r²SCAN run on Ca6Au2N3Cl [P-3m1, no. 164] finished: theoretical least direct gap = 1.04 eV, theoretical band gap with spin-orbit coupling = 0.93 eV
r2SCAN+U run on Na3Cd2FeO6 [C2/m] finished: electron effective mass = 4.10 electron masses